First-principles data

When cubic Laves phase Al2Sc is calculated with PBE, the density of states within about 0.2 eV of the Fermi level is 0.607 states/eV per atom.
We ran PBEsol on NbVTa2C2 (P3m1, trigonal) and found that its density of states within about 0.2 eV of the Fermi level is 0.388 states/eV per atom, its shear modulus (Hill average) is 122.7 GPa, its Young's modulus (Hill average) is 316.4 GPa, its elastic constant C11 is 469.6 GPa, its elastic constant C12 is 149.3 GPa and its elastic constant C13 is 137.2 GPa.
We ran PBEsol on NiZr2 (I4/mcm, tetragonal) (at a pressure of 6 GPa) and found that its density of states within about 0.2 eV of the Fermi level is 0.972 states/eV per atom, its Drude plasma energy (mean over directions) is 3.700 eV, its Drude plasma energy (in the basal plane) is 3.811 eV, its Drude plasma energy (along c) is 3.467 eV, its resistivity times mean free path, ρλ (mean over directions) is 10.83 10⁻¹⁶ Ω m² and its resistivity times mean free path, ρλ (in the basal plane) is 10.28 10⁻¹⁶ Ω m².
We ran PBEsol on TiPd3 (Pm-3m, cubic) (fixed Pd3Sn cell) (remark: doubtful) and found that its density of states within about 0.2 eV of the Fermi level is 0.385 states/eV per atom.